Task: estimate the ωB97M-V//ωB97X-D3(BJ) result for the exchange reaction AlF3(g) + SiH2I2(g) → AlF2I(g) + SiH2FI(g) (remark: not checked against measurements).
Answer: reaction enthalpy at 298 K -20.3 kJ/mol, Gibbs energy of reaction at 100 °C and 1 bar -26.8 kJ/mol, Gibbs energy of reaction at 200 °C and 1 bar -28.7 kJ/mol, Gibbs energy of reaction at 300 °C and 1 bar -30.6 kJ/mol and Gibbs energy of reaction at 400 °C and 1 bar -32.5 kJ/mol

Q: What does CCSD(T)//PBE0-D3(BJ) give for the gas-phase reaction SiF2(CH3)2 → SiF2(CH2)(CH3) + H (remark: not checked against measurements)?
A: The reaction enthalpy at 298 K is 426.7 kJ/mol.

Task: estimate the optB88-vdW//PBE0-D3(BJ) result for the gas-phase reaction AlBrI2 → AlI2 + Br (remark: not checked against measurements).
Answer: reaction enthalpy at 298 K 376.0 kJ/mol

Task: estimate the CCSD(T)//PBE0-D3(BJ) result for the gas-phase reaction HiPr-amd → CH3CH(CH3)NHC(CH3)NCHCH3 + CH3 (HiPr-amd: N,N'-diisopropylacetamidine) (remark: not checked against measurements).
Answer: reaction enthalpy at 298 K 318.6 kJ/mol

Task: estimate the CCSD(T)//PBE0-D3(BJ) result for the gas-phase reaction AlH(CH3)I → AlI + CH4 (remark: not checked against measurements).
Answer: reaction enthalpy at 298 K 57.2 kJ/mol

Task: estimate the ωB97M(2)//PBE0-D3(BJ) result for the gas-phase reaction SiMe3(NHiPr) → SiHMe3 + HN=CMe2 (remark: not checked against measurements).
Answer: reaction enthalpy at 298 K 135.9 kJ/mol

Task: estimate the PBE0-D3(BJ) result for the gas-phase reaction AlH2Cl → AlH2 + Cl (remark: not checked against measurements).
Answer: reaction enthalpy at 298 K 489.5 kJ/mol and reaction entropy at 298 K and 1 bar 125 J/(mol K)

Q: What does PBE0-D3(BJ)//ωB97X-D3(BJ) give for the reaction of Al(CH3)2Cl with SiH4 to form Al(SiH3)(CH3)Cl and CH4 in the gas phase (remark: not checked against measurements)?
A: The reaction enthalpy at 298 K is -8.8 kJ/mol.

Q: What does ωB97M-V//ωB97X-D3(BJ) give for the gas-phase reaction between MoO2Cl2 and HCHO yielding the addition product Mo(HCOO)(OH)Cl2 (remark: not checked against measurements)?
A: The reaction enthalpy at 298 K is -68.9 kJ/mol, the Gibbs energy of reaction at 100 °C and 1 bar is -16.2 kJ/mol, the Gibbs energy of reaction at 200 °C and 1 bar is -1.8 kJ/mol, the Gibbs energy of reaction at 300 °C and 1 bar is 12.3 kJ/mol and the Gibbs energy of reaction at 400 °C and 1 bar is 26.3 kJ/mol.

Q: What does ωB97M(2)//PBE0-D3(BJ) give for the gas-phase reaction InH2(tBu) → InH + isobutane (remark: not checked against measurements)?
A: The reaction enthalpy at 298 K is -38.8 kJ/mol.

Q: What does PBE0-D3(BJ)//ωB97X-D3(BJ) give for the gas-phase reaction Si(CH3)2(N(CH3)2)2 + SiF(OH)(OSiH3)2 → Si(CH3)2(N(CH3)2)(OSiF(OSiH3)2) + HN(CH3)2 (second reactant: a molecular model of a silanol beside a fluoride; surface modeled: silica) (remark: not checked against measurements)?
A: The reaction enthalpy at 298 K is -78.2 kJ/mol.

Q: What does r2SCAN-D4//ωB97X-D3(BJ) give for the gas-phase reaction HfCp2Cl2 + C6H5OH → Hf(OC6H5)CpCl2 + CpH (second reactant: a molecular model of a phenolic hydroxyl; surface modeled: an oxidised carbon mask, or a resist) (remark: not checked against measurements)?
A: The reaction enthalpy at 298 K is -13.7 kJ/mol.